r²SCAN+rVV10 run on unsupported (110) nanosheet comprising 8 cationic layers of orthorhombic Pca21-Hf0.5Zr0.5O2, polar axis c, Hf and Zr in alternate planes, at -3% biaxial strain, bare (remark: not checked against measurements; it may have no barrier to the lower form; only metastable) finished: polar displacement in the film's middle as a share of the bulk's (along the bulk's direction) = 94 %, polar displacement of the cations relative to the anions in the film's middle (in-plane magnitude) = 0.305 Å, polar displacement of the cations relative to the anions in the film's middle (out-of-plane magnitude) = 0.000 Å
r²SCAN+rVV10 run on a free-standing (111) film of 5 cation layers cut from polar orthorhombic (Pca21) ZrO2, polar axis c, with 1 × (Cl⁻ added on the positive face and H⁺ added on the negative face) per 46 Å² cell (remark: not checked against measurements) finished: polar displacement in the film's middle as a share of the bulk's (along the bulk's direction) = 103 %, polar displacement of the cations relative to the anions in the film's middle (in-plane magnitude) = 0.237 Å, polar displacement of the cations relative to the anions in the film's middle (toward the positive face) = 0.181 Å
r²SCAN+rVV10 run on unsupported (011) nanosheet comprising 8 cationic layers of orthorhombic Pca21-HfO2, polar axis c, with 4 H2O taken up on each face per 37 Å² cell (remark: not checked against measurements) finished: polar displacement in the film's middle as a share of the bulk's (along the bulk's direction) = 68 %, polar displacement of the cations relative to the anions in the film's middle (in-plane magnitude) = 0.203 Å, polar displacement of the cations relative to the anions in the film's middle (toward the positive face) = 0.073 Å
r²SCAN+rVV10 run on a free-standing (10-10) film of 4 cation layers cut from wurtzite (P63mc) AlN, bare (remark: not checked against measurements) finished: polar displacement in the film's middle as a share of the bulk's (along the bulk's direction) = 105 %, polar displacement of the cations relative to the anions in the film's middle (in-plane magnitude) = 0.616 Å, polar displacement of the cations relative to the anions in the film's middle (out-of-plane magnitude) = 0.000 Å
r²SCAN+rVV10 run on wurtzite GaN (10-10) slab model (space group P63mc, 6 cation layers, no substrate), at +2% biaxial strain, bare (remark: not checked against measurements) finished: polar displacement in the film's middle as a share of the bulk's (along the bulk's direction) = 102 %, polar displacement of the cations relative to the anions in the film's middle (in-plane magnitude) = 0.676 Å, polar displacement of the cations relative to the anions in the film's middle (out-of-plane magnitude) = 0.000 Å
r²SCAN+rVV10 run on wurtzite ZnO (10-10) slab model (space group P63mc, 6 cation layers, no substrate), 2×1 cell, with 2 HCl taken up on each face per 34 Å² cell (remark: not checked against measurements) finished: polar displacement in the film's middle as a share of the bulk's (along the bulk's direction) = 100 %, polar displacement of the cations relative to the anions in the film's middle (in-plane magnitude) = 0.622 Å, polar displacement of the cations relative to the anions in the film's middle (out-of-plane magnitude) = 0.000 Å